Simulation summary

| compound | symmetry | system | method | result |
|---|---|---|---|---|
| CrBiO₃ | C2/c | - | r2SCAN+U | elastic stiffness constant C44 83.5 GPa; elastic stiffness constant C55 91.5 GPa; elastic stiffness constant C66 81.5 GPa; elastic stiffness constant C15 1.2 GPa; elastic stiffness constant C25 17.2 GPa; elastic stiffness constant C35 2.2 GPa |
| Ca2Zn2In3 | Cmcm | - | r²SCAN | 3d-projected local density of states at the Fermi level per eV per calcium atom 0.45; 3d-projected local density of states at the Fermi level per eV per zinc atom 0.009; 5s-projected local density of states at the Fermi level per eV per indium atom 0.029; 5p-projected local density of states at the Fermi level per eV per indium atom 0.60 |
| Nb₂MnS₆ | C2/m | - | r2SCAN+rVV10 | elastic stiffness constant C46 1.1 GPa |
| SnPd₄SrAs₂ | P4/mmm | 119Sn Mössbauer effect | r²SCAN | chemical isomer shift of tin relative to SnO₂ or CaSnO₃ 1.71 mm/s; electric quadrupole splitting at the tin nucleus -0.21 mm/s; Sn-site Vzz 2.58 ×10²¹ V/m²; EFG asymmetry parameter η at the Sn site 0.00 |
| Al₃CuIr₂ZrHf₂ | Amm2 | - | r²SCAN | NN Cu–Al separation 2.49 Å; NN Ir–Al separation 2.69 Å; NN Hf–Ir separation 2.76 Å; NN Zr–Ir separation 2.79 Å |
| In₆AgBa | P4/mmm | - | r²SCAN | atomic volume 28 Å³ per atom |
| Sn₄Zn₃IrSr₂ | P4̄m2 | - | r²SCAN | average atomic basin volume of strontium from Bader analysis 20.1 Å^3; average atomic basin volume of iridium from Bader analysis 27.8 Å^3; average atomic basin volume of zinc from Bader analysis 19.3 Å^3; average atomic basin volume of tin from Bader analysis 27.8 Å^3 |
| ziesite (V₂Cu₂O₇) | - | - | r2SCAN+U | formation energy per atom -1.8 eV atom⁻¹ |
| CsRhF4 | P-1 | - | r²SCAN | NN Rh–F separation 1.93 Å; NN Cs–F separation 3.07 Å |
| CuGe | P6₃/mmc | - | r²SCAN | elastic stiffness constant C11 146 GPa; elastic stiffness constant C12 114 GPa; elastic stiffness constant C13 62.5 GPa; elastic stiffness constant C33 201 GPa; elastic stiffness constant C44 56.4 GPa |
| AlTe | P3̄m1 | - | r2SCAN+rVV10 | in-plane (ab) hole effective mass 1.4 m₀; c-axis hole effective mass 0.17 m₀ |
| AgCuPd₂Sc₄ | R3̄m | - | r²SCAN | reflectance at 450 nm 26 %; reflectance at 550 nm 37 %; reflectance at 633 nm 53 %; reflectance at 650 nm 56 % |
| AuRhSr₄ | P4/mmm | - | r²SCAN | Sr-site Vzz 1.22 ×10²¹ V/m²; EFG asymmetry parameter η at the Sr site 0.99; abs(CQ) for Sr 9.01 MHz; highest Sr NQR frequency 1.37 MHz; Rh-site Vzz -0.65 ×10²¹ V/m²; EFG asymmetry parameter η at the Rh site 0.00 |
| CoCrSe3 | Cmc21 | - | r²SCAN | magnetization 0.53 T; P(EF) 29 % |
| TaNa₅S₄Cl₂ | Amm2 | - | r2SCAN+rVV10 shifted to the HSE06 gap | long-wavelength refractive index 1.90; electronic dielectric constant 3.61; refractive index at 589 nm 1.98; Δn(λ → ∞) 0.042; birefringence value (Δn) at λ = 589 nm 0.052; Vd 15 |
| MgAg₂SrCl₆ | R3 | - | r2SCAN+rVV10 | average atomic basin volume of silver from Bader analysis 20.3 Å^3; average atomic basin volume of strontium from Bader analysis 18.5 Å^3; average atomic basin volume of magnesium from Bader analysis 5.6 Å^3; average atomic basin volume of chlorine from Bader analysis 30.0 Å^3 |